With HSE06 hybrid DFT, we obtain for a defect pair of a F interstitial defect and a Zn substitutional in elemental silicon (charge 0, spin 1/2, about Cs symmetry, nucleus: Si with 4 Si at 2.35 to 2.36 Å, 3.68 Å from the atom with the most spin) (remark: the isotropic part lacks core polarization) a ²⁹Si HFC Axx (principal value of smallest magnitude) of -16.9 MHz, an intermediate-magnitude principal value of the ²⁹Si hyperfine tensor of -17.8 MHz and a silicon-29 hyperfine interaction along the principal axis of strongest coupling of -35.9 MHz.

Calculations on a vacancy of N next to a vacancy of Si in β-Si3N4 (space group P63/m) (charge 0, spin 1/2, on the N site with 3 Si at a mean 1.73 Å, about Cs symmetry, nucleus: Si with 4 N at 1.73 to 1.74 Å, 4.04 Å from the atom with the most spin, mean of 2 alike) with HSE06 hybrid DFT (remark: the isotropic part lacks core polarization) yield a ²⁹Si HFC Axx (principal value of smallest magnitude) of -1.22 MHz, an intermediate-magnitude principal value of the ²⁹Si hyperfine tensor of -1.49 MHz and a silicon-29 hyperfine interaction along the principal axis of strongest coupling of -2.97 MHz.